Computed values

Compound & Case & Theory & Remark & Result \\
\hline
a-In–Ga–Zn–O with cation ratio In:Ga:Zn = 1:3:6 & O vacancy holding one H (charge 0; as H on metal; the missing O was bonded to 1 Ga and 3 Zn; nearest metals Zn at 1.8 Å, Ga at 1.9 Å, Zn at 2.2 Å, Zn at 2.7 Å and Zn at 3.5 Å) & LAK on r²SCAN geometries & not checked against measurements; a learned potential made the glass; it may ionize in a larger cell; this form is never the stable one in HSE06 & standard deviation of the whole ESR pattern from In, Ga and H hyperfine splittings 11.3 mT; standard deviation of the whole ESR pattern from In, Ga and H hyperfine splittings (without the nucleus that adds most) 3.2 mT; participation ratio of the spin (as a share of a cell of about 150 atoms) 0.070 \\
amorphous InGaZnO4 of low density (5.53 g/cm³) & O vacancy (charge +1; the missing O was bonded to 2 In and 1 Ga; nearest metals In at 1.9 Å, In at 2.2 Å, Ga at 2.9 Å, Ga at 3.2 Å and Zn at 3.2 Å) & LAK on r²SCAN geometries & not checked against measurements; a learned potential made the glass; this form is never the stable one in HSE06 & standard deviation of the whole ESR pattern from In, Ga and H hyperfine splittings 300.7 mT; standard deviation of the whole ESR pattern from In, Ga and H hyperfine splittings (without the nucleus that adds most) 160.8 mT; participation ratio of the spin (as a share of a cell of about 170 atoms) 0.050 \\
amorphous gallium-zinc oxide (1:1 Ga:Zn) & interstitial H (charge 0; as H on metal; nearest metals Zn at 1.7 Å, Zn at 1.8 Å, Ga at 3.2 Å, Ga at 3.3 Å and Ga at 3.3 Å) & HSE06 on r²SCAN geometries & not checked against measurements; a learned potential made the glass; the structure isn't a minimum in HSE06; this form is never the stable one in HSE06 & standard deviation of the whole ESR pattern from In, Ga and H hyperfine splittings 15.5 mT; standard deviation of the whole ESR pattern from In, Ga and H hyperfine splittings (without the nucleus that adds most) 1.2 mT; participation ratio of the spin (as a share of a cell of about 160 atoms) 0.045 \\
amorphous indium-zinc oxide (1:1 In:Zn) & O vacancy (charge +1; the missing O was bonded to 3 In; nearest metals In at 1.9 Å, In at 2.1 Å, In at 2.7 Å, Zn at 3.0 Å and Zn at 3.3 Å) & LAK on r²SCAN geometries & not checked against measurements; a learned potential made the glass; this form is never the stable one in HSE06 & standard deviation of the whole ESR pattern from In, Ga and H hyperfine splittings 243.2 mT; standard deviation of the whole ESR pattern from In, Ga and H hyperfine splittings (without the nucleus that adds most) 125.7 mT; participation ratio of the spin (as a share of a cell of about 160 atoms) 0.062 \\
amorphous In-Ga-Zn oxide (In:Ga:Zn = 1:1:2) & O vacancy (charge +1; the missing O was bonded to 1 In, 1 Ga and 2 Zn; nearest metals Zn at 1.8 Å, Zn at 2.1 Å, In at 2.1 Å, Ga at 2.4 Å and Zn at 3.5 Å) & HSE06 on r²SCAN geometries & not checked against measurements; a learned potential made the glass; it may ionize in a larger cell; this form is never the stable one in HSE06 & standard deviation of the whole ESR pattern from In, Ga and H hyperfine splittings 29.1 mT; standard deviation of the whole ESR pattern from In, Ga and H hyperfine splittings (without the nucleus that adds most) 13.5 mT; participation ratio of the spin (as a share of a cell of about 160 atoms) 0.058 \\
amorphous In-Ga-Zn oxide (In:Ga:Zn = 1:3:2) & interstitial H (charge 0; as H on metal; nearest metals Zn at 1.9 Å, In at 2.2 Å, Ga at 2.2 Å, Ga at 3.1 Å and Ga at 3.3 Å) & LAK on r²SCAN geometries & not checked against measurements; a learned potential made the glass; the structure isn't a minimum in HSE06; this form is never the stable one in HSE06 & standard deviation of the whole ESR pattern from In, Ga and H hyperfine splittings 27.5 mT; standard deviation of the whole ESR pattern from In, Ga and H hyperfine splittings (without the nucleus that adds most) 18.9 mT; participation ratio of the spin (as a share of a cell of about 170 atoms) 0.029 \\
amorphous indium-zinc oxide (1:3 In:Zn) & O vacancy holding two H (charge +1; as two H on metals; the missing O was bonded to 4 Zn; nearest metals Zn at 1.7 Å, Zn at 2.0 Å, Zn at 2.5 Å, Zn at 3.2 Å and Zn at 3.5 Å) & LAK on r²SCAN geometries & not checked against measurements; a learned potential made the glass; the structure isn't a minimum in HSE06; this form is never the stable one in HSE06 & standard deviation of the whole ESR pattern from In, Ga and H hyperfine splittings 7.7 mT; standard deviation of the whole ESR pattern from In, Ga and H hyperfine splittings (without the nucleus that adds most) 4.6 mT; participation ratio of the spin (as a share of a cell of about 150 atoms) 0.075 \\
amorphous gallium-zinc oxide (1:5 Ga:Zn) & O vacancy (charge +1; the missing O was bonded to 1 Ga and 2 Zn; nearest metals Zn at 1.7 Å, Zn at 1.8 Å, Ga at 2.5 Å, Zn at 2.7 Å and Zn at 2.8 Å) & r2SCAN & not checked against measurements; a learned potential made the glass; this form is never the stable one in HSE06 & standard deviation of the whole ESR pattern from In, Ga and H hyperfine splittings 0.5 mT; standard deviation of the whole ESR pattern from In, Ga and H hyperfine splittings (without the nucleus that adds most) 0.4 mT; participation ratio of the spin (as a share of a cell of about 150 atoms) 0.061 \\